Calculated properties

Compound, System, Functional, Remark, Lower limit of the common logarithm of the W(110)-to-Si3N4 uptake-rate ratio at 150 °C, Lower limit of the common logarithm of the W(110)-to-Si3N4 uptake-rate ratio at 250 °C, Lower limit of the common logarithm of the W(110)-to-Si3N4 uptake-rate ratio at 350 °C, "Upper limit of the common logarithm of the uptake rate on W(110) divided by that on Si3N4, 150 °C", "Upper limit of the common logarithm of the uptake rate on W(110) divided by that on Si3N4, 250 °C", "Upper limit of the common logarithm of the uptake rate on W(110) divided by that on Si3N4, 350 °C"
bare W(110) versus amorphous Si3N4 with 4.3 NH2 and 4.3 NH per nm², "initial uptake of HfCl4 after the inhibitor butanoic acid (100 Pa; a full layer wherever it stays), precursor at 10 Pa", transition-state theory on optB88-vdW//r2SCAN+rVV10 (no better than guessing on published processes), "r2SCAN+rVV10 missed its lab check on sticking probabilities; first steps on ideal surfaces, not a film's selectivity; one patch of a glass that a learned potential made; the limits are for a further step that takes 1 s or no time; the slab has a lower form; this approach missed its lab check on selectivity; uptake on Si3N4 is rough; uptake on W(110) is rough", 0.5, -1.9, -3.5, 8.8, 8.2, 7.7